Calculated properties

When a neutral phosphorus vacancy (V(P)) (next to 2 Al and 2 In) in Al7InP3As5 (Cm, monoclinic) (48 atoms per supercell) is calculated with PBEsol, the theoretical maximum gap around the Fermi energy is 0.779 eV and the theoretical E_LUMO − E_HOMO is 0.000 eV.
When Ga10Rh3IrBa2 (Cm, monoclinic) is calculated with r²SCAN, the average distance from Ir to its 7 nearest neighbors is 2.524 Å and the average distance from Rh to its 7 nearest neighbors is 2.517 Å.
We ran PBEsol on Ti4AlC2S (P-6m2) and found that its average volume per atom is 12.9 Å3/atom.
When an AlGa5N3As3(10-10) slab (P31m, trigonal) (5.3 Å thick film) is calculated with HSE06, the electron affinity (EA) is 4.00 eV.
When Al4AgCu3Pt2Rh2Ti4 (I-42m, tetragonal) is calculated with HSE06, the density of electronic states g(E) within roughly 0.4 eV on either side of the Fermi level is 0.438 states/eV per atom and the ΔE_mix vs. P-4m2 Ti2RhPtCu2Al2 and P-4m2 Ti2RhPtAg2Al2 is 5.589 meV per atom.
When a neutral He interstitial in Sr3YIr8 (Cm) (36-atom cell, from the pure elements) is calculated with PET-MAD-S 1.6 (machine-learned potential), the E_f is 2.70 eV.
We ran r²SCAN on a V2WO6(100) slab (P42/mnm, tetragonal) (7.0 Å thick film) (remark: doubtful: the run may have ended in a false, metastable or unconverged electronic or spin state) and found that its density of electronic states g(E) within roughly 0.2 eV on either side of the Fermi level is 0.213 states/eV per atom, its DOS spin polarization near EF is 99.72 % and its maximum site-projected spin moment is 1.636 μ_B.
When Sn2PbK2Se4 (C2/m, monoclinic) is calculated with PBEsol (remark: without LO-TO splitting), the highest phonon wavenumber at q = 0 (without LO–TO splitting) is 200 cm⁻¹.